Computed values

A neutral O vacancy (4-fold site) in Sr2CdTeO6 (C2/m) (30-atom cell, from the pure elements) was studied in r²SCAN+rVV10, where its formation energy equals 3.41 eV.
A neutral Cl vacancy (V$_{Cl}$) in Cl6 Hg1 In1 Tl1 (No. 149) (vs. pure elements, 27 atoms/cell) was studied in r2SCAN, where its formation energy equals 2.54 eV.
Within MS-B86bl, a neutral Si vacancy (Vac$_{Si}$) in C1 Si1 V3 (No. 62) (vs. pure elements, 40 atoms/cell) (remark: doubtful: it includes the strain energy of another functional's geometry) is found to have a formation energy of 3.46 eV.
Within MACE-MPA-0 (machine-learned potential), a neutral Al vacancy in Ba2GaAl (R3m) (28-atom cell, from the pure elements) is found to have a formation energy of 1.07 eV.
Within r²SCAN+rVV10, a neutral Ni-on-Pt antisite defect (Ni$_{Pt}$) in Fe3 Ni4 Pt1 (No. 139) (vs. pure elements, 32 atoms/cell) is found to have a formation energy of 0.53 eV.
A neutral In vacancy (V$_{In}$) (site 2 of 4) in ordered InP$_{0.75}$Sb$_{0.25}$ (No. 1) (vs. pure elements, 32 atoms/cell) was studied in HSE06 (remark: doubtful: it includes the strain energy of another functional's geometry), where its formation energy equals 2.85 eV.
Within LDA, a neutral Cu interstitial in In3Al4AsSb6 (R3m) (42-atom cell, from the pure elements) (remark: doubtful: it includes the strain energy of another functional's geometry) is found to have a formation energy of 1.36 eV.
Within rev-vdW-DF2, a neutral Y self-interstitial (Y$_{i}$) in Pt1 Si1 Y1 (No. 62) (vs. pure elements, 24 atoms/cell) (remark: doubtful: it includes the strain energy of another functional's geometry) is found to have a formation energy of 4.65 eV.
A neutral In vacancy in Pd3Au2In2 (R-3m) (28-atom cell, from the pure elements) was studied in r2SCAN, where its formation energy equals 1.81 eV.
Within r2SCAN, a neutral Pt vacancy (V$_{Pt}$) (site 3 of 4) in Al1 Pt9 Sn2 (No. 123) (vs. pure elements, 24 atoms/cell) is found to have a formation energy of 1.05 eV.
A neutral Ni vacancy (V$_{Ni}$) (site 4 of 4) in Ni9 Y1 Zr2 (No. 123) (vs. pure elements, 48 atoms/cell) was studied in PBEsol, where its formation energy equals 1.34 eV.
Within r²SCAN+D3(BJ), a neutral Ge-on-S antisite defect (Ge$_{S}$) (site 1 of 2) in ordered Sn$_{0.75}$Ge$_{0.25}$S$_{0.5}$Se$_{1.5}$ (No. 156) (vs. pure elements, 36 atoms/cell) is found to have a formation energy of 3.07 eV.
Within r²SCAN+SOC, neutral H at an interstitial site (H$_{i}$) in Te1 Ti2 (No. 139) (supercell of 27 atoms, under titanium-rich conditions) (remark: doubtful: it includes the strain energy of another functional's geometry) is found to have a formation energy of -0.26 eV.
A neutral P-on-As antisite defect (P$_{As}$) (site 1 of 5) in As5 Ga6 In1 P2 (No. 44) (vs. pure elements, 28 atoms/cell) was studied in SevenNet-l3i5+D3(BJ) (machine-learned potential), where its formation energy equals -0.15 eV.
A neutral Sc vacancy (V$_{Sc}$) in Bi1 Cu2 Sc2 (No. 127) (vs. pure elements, 30 atoms/cell) was studied in GAM (remark: doubtful: it includes the strain energy of another functional's geometry), where its formation energy equals 2.63 eV.
A neutral Pt-on-Ge antisite (site 2 of 3) in MgY2Pt3Ge4 (P-4m2) (30-atom cell, from the pure elements) was studied in MS-B86bl (remark: doubtful: it includes the strain energy of another functional's geometry), where its formation energy equals 0.70 eV.
Within r2SCAN, a neutral Mn vacancy (V$_{Mn}$) (site 1 of 4) in Mn8 Nb1 Ru3 (No. 156) (vs. pure elements, 36 atoms/cell) (remark: doubtful: the reference from which the result counts may be unsound) is found to have a formation energy of 2.06 eV.
A neutral Se-on-Sn antisite defect (Se$_{Sn}$) (site 3 of 3) in S5 Se3 Sn3 Zr1 (No. 156) (vs. pure elements, 36 atoms/cell) was studied in r²SCAN+rVV10 (remark: doubtful: it includes the strain energy of another functional's geometry), where its formation energy equals 2.15 eV.
A neutral Ti self-interstitial (Ti$_{i}$) in Ca1 O6 Pb1 Ti2 (No. 38) (vs. pure elements, 40 atoms/cell) was studied in r2SCAN (remark: doubtful: it includes the strain energy of another functional's geometry), where its formation energy equals 2.69 eV.
Within LDA, a neutral In vacancy (site 2 of 8) in In4P2AsSb (Cm) (32-atom cell, from the pure elements) (remark: doubtful: it includes the strain energy of another functional's geometry) is found to have a formation energy of 3.20 eV.
A neutral Al vacancy (site 2 of 2) in Co2NiCuAl4 (Amm2) (32-atom cell, from the pure elements) was studied in r²SCAN+rVV10 (remark: doubtful: it includes the strain energy of another functional's geometry), where its formation energy equals 2.95 eV.
Within HSE06, a neutral Cd vacancy in Pb2CdS3 (P-3m1) (24-atom cell, from the pure elements) (remark: doubtful: it includes the strain energy of another functional's geometry) is found to have a formation energy of 2.71 eV.
Within PBEsol, a neutral Hf vacancy (V$_{Hf}$) (site 3 of 3) in Hf5 N6 Ti1 (No. 10) (vs. pure elements, 24 atoms/cell) is found to have a formation energy of 3.06 eV.
A neutral Au-on-Pd antisite defect (Au$_{Pd}$) in Au1 Pd6 Sn12 (No. 148) (vs. pure elements, 38 atoms/cell) was studied in PBEsol, where its formation energy equals 0.63 eV.
Within SOGGA, a neutral Nb vacancy (V$_{Nb}$) (site 2 of 3) in Ge7 Nb10 (No. 162) (supercell of 34 atoms, under germanium-rich conditions) (remark: doubtful: it includes the strain energy of another functional's geometry) is found to have a formation energy of 1.47 eV.
Neutral Cu at an interstitial site (Cu$_{i}$) in Ge7 S2 Se2 Te3 (No. 8) (vs. pure elements, 56 atoms/cell) was studied in LDA (remark: doubtful: it includes the strain energy of another functional's geometry), where its formation energy equals 1.32 eV.
Within r2SCAN, a neutral P vacancy in FrNa2P (Pmmn) (32-atom cell, from the pure elements) is found to have a formation energy of 2.83 eV.
Within PBEsol, neutral Li at an interstitial site (Li$_{i}$) in F6 Ga1 In2 Na1 (No. 225) (vs. pure elements, 40 atoms/cell) is found to have a formation energy of 0.17 eV.
A neutral Cd vacancy (V$_{Cd}$) (site 5 of 5) in Cd5 Mg1 S6 (No. 156) (vs. pure elements, 48 atoms/cell) was studied in PBEsol, where its formation energy equals 4.20 eV.
A neutral La vacancy (9-fold site) in La8PtGe5 (I-4) (28-atom cell, from the pure elements) was studied in MS0 (remark: doubtful: it includes the strain energy of another functional's geometry), where its formation energy equals 3.07 eV.
A neutral Pt vacancy (V$_{Pt}$) (site 2 of 3) in Pd1 Pt5 Zn2 (No. 55) (vs. pure elements, 32 atoms/cell) was studied in HSE06 (remark: doubtful: it includes the strain energy of another functional's geometry), where its formation energy equals 1.55 eV.
Within optB88-vdW, a neutral P self-interstitial (P$_{i}$) in P6 Pd5 Pt1 Sr4 (No. 71) (vs. pure elements, 32 atoms/cell) (remark: doubtful: it includes the strain energy of another functional's geometry) is found to have a formation energy of 2.78 eV.